Simulation summary

With DFT-r2SCAN, we obtain for RbCrOsO$_6$ [P312] a cohesive energy with SOC of 4.82 eV atom⁻¹. Calculations on alpha-OsP4 [P21/c] with DFT-r2SCAN yield a cohesive energy with SOC of 4.71 eV atom⁻¹. Calculations on CaZnHf$_2$N$_4$ [Cmcm] with DFT-r2SCAN yield a cohesive energy with SOC of 5.78 eV atom⁻¹. With DFT-r2SCAN, we obtain for Na$_2$ZnPtO$_4$ [P2/m] a cohesive energy with SOC of 3.92 eV atom⁻¹. With r2SCAN+rVV10, we obtain for C$_{18}$H$_{20}$Cl$_6$N$_2$O$_2$Pt [P-1] a cohesive energy with SOC of 4.67 eV atom⁻¹. Calculations on Y$_2$W$_2$O$_9$ [P-1] with DFT-r2SCAN yield a cohesive energy with SOC of 6.74 eV atom⁻¹. With DFT-r2SCAN, we obtain for LiTaN$_2$ [C2/c] a cohesive energy with SOC of 5.93 eV atom⁻¹. With DFT-r2SCAN, we obtain for YHfF$_7$ [P2$_1$] a cohesive energy with SOC of 6.05 eV atom⁻¹.